First-principles data

The reaction MoCl5 → MoCl4* + Cl* at a full inhibitor layer of p-toluidine (bound by toluidine → C7H8N* + ½ H2; 2.0 per nm²) on bare W(110) (1.48 nm² cell) was studied in r²SCAN+rVV10 (remark: not checked against measurements; the adsorbed precursor is ionized, so this holds only at about one per cell; the inhibitors move aside, over an unknown barrier), where its activation barrier (from the adsorbed state) equals 2.97 eV.

Within HSE06-D3(BJ)//r²SCAN+rVV10 with a ωB97M-V cluster correction, the etch step H2O2(g) → H2O (near the surface, with no covalent bond to it) + O (on its neighbour Si and a further Si), with the surface's Si-Si parted (the first reaction of H2O2 near the Si-Si back bond of (*Si)2(*SiH)SiH) on Si(100)-(2×1):H with one H on each dimer atom (1.18 nm² cell) (remark: r2SCAN+rVV10 missed its lab check on barriers; another bond may react more easily) is found to have an activation barrier (from the adsorbed state) of 1.35 eV, a transition-state energy (relative to the separated reactants) of 1.08 eV, a reverse barrier of 6.16 eV and an overall barrier (largest rise from any state to a later one) of 1.35 eV.

The reaction O-H* + HfCl4 → O-HfCl3* + HCl (first ligand exchange) on α-quartz SiO2(10-10) with 7.6 vicinal silanols per nm² (1.31 nm² cell) was studied in ωB97M-V//r²SCAN+rVV10 (remark: r2SCAN+rVV10 missed its lab check on barriers; a lower path may exist), where its activation barrier (from the adsorbed state) equals 0.70 eV, its transition-state energy (relative to the separated reactants) equals -0.36 eV, its reverse barrier (from the adsorbed products) equals 0.02 eV and its overall barrier (largest rise from any state to a later one, desorption included) equals 0.70 eV.

Within r²SCAN+rVV10, the reaction SiMe3(NMe2) → SiMe3* + NMe2* (dissociative adsorption) on Cu(111) clean surface (0.88 nm² cell) (remark: this method missed its lab check on barriers) is found to have an activation barrier (from the adsorbed state) of 1.80 eV, a transition-state energy (relative to the separated reactants) of 0.87 eV, a reverse barrier of 1.33 eV and an overall barrier (largest rise from any state to a later one) of 1.80 eV.

The reaction Cl* + H* → HCl(g) (recombinative desorption) at neighbouring atoms of two dimers in one row (Ge-Cl and Ge-H) on otherwise clean Ge(001)-2×1 with its in-plane lattice constant strained by +1.5% (2.64 nm² cell) was studied in HSE06-D3(BJ)//r²SCAN+rVV10 (remark: r2SCAN+rVV10 missed its lab check on barriers), where its activation barrier equals 1.42 eV, its reverse barrier (from the adsorbed products) equals 0.07 eV and its overall barrier (largest rise from any state to a later one, desorption included) equals 1.73 eV.

The etch step Br2(g) → Br (on 1 Hf) + Br (on 2 Hf and 1 O) (Br2 breaking its Br-Br bond) on clean surface of amorphous HfO2 (1.19 nm² cell) was studied in r²SCAN+rVV10 (remark: not checked against measurements; a lower path may exist; one patch of a glass that a learned potential made), where its activation barrier (from the start of the path) equals 0.16 eV, its transition-state energy (relative to the separated reactants) equals -1.00 eV, its reverse barrier equals 0.20 eV and its overall barrier (largest rise from any state to a later one) equals 0.16 eV.

Within rev-vdW-DF2//r²SCAN+rVV10, the reaction GeH4(g) + Cl* → H* + GeH3Cl(g) (exchange with a surface group; the two bonds swap partners) at a surface Si atom on Si(001)-(2×1):Cl with a single Ge atom directly beneath the reaction site (2.36 nm² cell) (remark: not checked against measurements) is found to have an activation barrier (from the adsorbed state) of 1.52 eV, a transition-state energy (relative to the separated reactants) of 1.41 eV, a reverse barrier (from the adsorbed products) of 1.13 eV and an overall barrier (largest rise from any state to a later one, desorption included) of 1.52 eV.

Within HSE06-D3(BJ)//r²SCAN+rVV10, the reaction Mg(C5H5)2(g) + H* → MgC5H5* + C5H6(g) (exchange with a surface group; the molecule's C atom bonds to the surface group's H atom, and the rest of the molecule stays on the surface) at a surface N atom on H-precovered GaN(000-1) (H on three top atoms in four, 1.05 nm² cell) (remark: not checked against measurements; a lower path may exist) is found to have an activation barrier (from an intermediate) of 1.58 eV, a transition-state energy (relative to the separated reactants) of 0.23 eV and a reverse barrier (from an intermediate) of 0.72 eV.

Within r²SCAN+rVV10, the reaction N-H* + SiHCl3 → N-SiHCl2* + HCl on a-Si3N4 with 4.3 NH2/nm² and 4.3 NH/nm² (1.16 nm² cell) (remark: this method missed its lab check on barriers; includes a surface proton's move; its edge-sharing tetrahedra may be unusually reactive; one patch of a glass that a learned potential made; the slab has a lower form) is found to have an activation barrier (from the adsorbed state) of 0.54 eV.

Within rev-vdW-DF2 on r²SCAN+rVV10 geometries, the reaction Si-O + H2O → Si-OH + H-O of one molecule with one Si-O bond in amorphous CaMgSi2O6 (at one 1.7 Å bond picked for a low transition state, with the attacked Si bonded to 5 O, and the leaving O to 2 Si at an angle of 126° to the bond) (remark: barely checked against measurements; a learned potential made the glass; other bonds change too; probably about 0.2 eV too low, to judge by coupled cluster on molecules; the search is unsure in glasses with a metal; includes the molecule's move from another atom, where it may react more easily) is found to have an activation barrier (from the molecule's lowest state beside the bond) of 0.31 eV.

Within optB88-vdW//r²SCAN+rVV10, the reaction CH3S* → CH3* + S* at a full inhibitor layer of methanethiol (bound by MeSH → CH3S* + ½ H2; 6.2 per nm²) on bare TiN(100) (1.78 nm² cell) (remark: r2SCAN+rVV10 missed its lab check on layers' densities and losses) is found to have an activation barrier of 1.75 eV.

The reaction O-H* + HfCl4 → O-HfCl3* + HCl on hydroxylated monoclinic ZrO2(-111), with 4.5 bridging OH per nm² (1.33 nm² cell) was studied in rev-vdW-DF2//r²SCAN+rVV10 (remark: r2SCAN+rVV10 missed its lab check on barriers; a higher saddle may lie on the way; an unconfirmed saddle; includes a rearrangement of the surface; the saddle covers only part of the step; the saddle may be that of another motion), where its activation barrier (from the adsorbed state) equals 0.98 eV.